We ran r2SCAN+rVV10 on Sb substituting for Se (site 2 of 2) in Ca5MnSe6 (space group C2/m) (1 in 18) and found that its total spin magnetic moment of the cell is 14 μ_B and its maximum atom-resolved spin moment is 4.641 μ_B.
When intermetallic Co5Cu2 (space group Immm, no. 71) is calculated with SevenNet-0 (machine-learned potential), the heat of formation is 0.1 eV atom⁻¹.
When the point defect Sn_{Nb} (site 2 of 3) in intermetallic TiNb7 (space group I4/mmm, no. 139) (1 in 28) is calculated with DFT-r2SCAN, the unit-cell edge length a is 4.672 Å, the lattice parameter c is 13.20 Å, the average of the 8 shortest interatomic distances from the doping site is 2.938 Å and the change in cell volume per atom is 0.607 %.
We ran DFT-r2SCAN on hafnium telluride (Hf3Te) (space group I-4, no. 82) and found that its heat of formation is -0.4 eV atom⁻¹.
We ran DFT-PBEsol on the point defect Fe_{Co} in barium cobalt phosphide (BaCo2P4) (space group I4/mmm, no. 139) (1 in 8) and found that its substitutional energy is 0.1 eV.
When the point defect Cu_{Zn} (6-fold site) in tetragonal dizinc titanate (1 in 8) is calculated with DD-r2SCANH, the computed maximum gap around the Fermi energy is 4.390 eV, the computed gap between the highest occupied and lowest unoccupied levels is 4.390 eV, the total spin magnetic moment of the cell is 1 μ_B and the maximum atom-resolved spin moment is 0.779 μ_B. Measurements on undoped Zn2TiO4 (cubic inverse spinel, Fd-3m) find an optical gap of 3.44 eV (direct Tauc plot, phase assigned within multiphase powder, diffuse reflectance Tauc plot).
We ran DFT-r2SCAN on the point defect As_{Te} (site 2 of 3) in magnesium cadmium zinc telluride (Mg3Cd2ZnTe6) (space group P-4m2, no. 115) (1 in 24) (remark: doubtful) and found that its computed maximum gap around the Fermi energy is 1.763 eV.
When the (110) surface of Cu2HgGeS2Te2 (space group Fmm2) (5.8 Å film) is calculated with DFT (LDA) (remark: doubtful: it includes the strain energy of another functional's geometry), the E_surf is 0.5 J m-2.
We ran DFT-HSE06 on Ba1 I1 S1 (space group C2/m, no. 12) and found that its unit-cell edge length a is 8.083 Å, its b is 6.271 Å, its lattice parameter c is 8.891 Å, its calculated density is 4.378 g/cc, its average nearest-neighbor distance is 2.906 Å and its conventional unit cell angle β is 94.07 degrees.
We ran DFT-PBEsol on the (100) facet of lithium strontium ruthenium oxide (LiSr2RuO6) (space group I4/m, no. 87) (8.2 Å film) and found that its magnetization M is 0.1 Bohr magnetons per atom.
We ran DFT-r2SCAN on the (010) facet of zirconium titanium nitride (ZrTiN) (space group C2/m, no. 12) (4.7 Å film) and found that its vacuum work function is 3.2 eV.
We ran DFT-PBEsol on the (010) facet of intermetallic BaZn2Al5 (space group Immm, no. 71) (11.0 Å film) and found that its E_surf is 0.9 J m-2.